Simulation summary

We ran r2SCAN+rVV10 on K2SO3 (P-3m1) and found that its computed band gap is 5.3 eV.
We ran PBEsol on HgPo (Fm-3m) and found that its coherence length without defects is 135 nm, its product of λ and the phonons' mean square energy is 38 meV², its spread of the superconducting gap over the Fermi surface is 51 %, its London penetration depth without defects is 41 nm and its logarithmic mean energy of the phonons that couple is 4.1 meV.
When T2-Ta$_{5}$SiB$_{2}$ is calculated with r2SCAN, the magnetic moment is 0.0 μB/atom.
We ran r2SCAN+rVV10 on BaCu$_{2}$S$_{2}$ (I4/mmm, tetragonal) and found that its electron mass in the lightest direction is 0.21 mₑ, its electron mass in the heaviest direction is 2.59 mₑ, its density-of-states mass of the electrons is 0.45 mₑ, its electrons' distance to the next band at their edge is 1.33 eV, its electrons' least distance to the next band, among the states near their edge is 1.31 eV and its distance from the electrons' edge to the other spin's is 0.00 eV.
We ran r2SCAN on Pd$_{3}$Be (Pnma, orthorhombic) and found that its density is 10.37 g/cm³, its energy above competing phases is 25 meV/atom, its cohesive energy is 4.38 eV/atom and its states at Fermi level is 0.32 per eV per atom.
We ran r2SCAN, of the electrons alone on ScSeBr (Pmmn, orthorhombic) and found that its birefringence is 0.555 and its refractive index is 2.387.
We ran r2SCAN+rVV10 on Pb$_{2}$SnIF$_{5}$ (Cm, monoclinic) and found that its exfoliation energy is 23.4 meV/Å².
When silver metaniobate (Pnma, orthorhombic) is calculated with r2SCAN, the magnetic moment is 0.0 μB/atom.